Computed values

Compound & Case & Functional & Remark & Vibrational frequency in the harmonic approximation [cm⁻¹] \\
\hline
OH-terminated amorphous SiO$_2$ (4.1 OH nm⁻²) & band of the umbrella of CH3 bonded to C (one mode per cell) at the reacting site after the step (O)2Hf(NEtMe)2* + H2O → (O)2Hf(NEtMe)(OH)* + HNEtMe (earlier: Hf(NEtMe)4 binds at O-H and loses NEtMe as HNEtMe, then the grafted group loses NEtMe as HNEtMe to another O-H), lateral cell size 1.5 nm² & r2SCAN+rVV10 & such values missed their lab check in r2SCAN+rVV10; one small patch, and a learned potential made the glass; the product may have lower forms & 1388 \\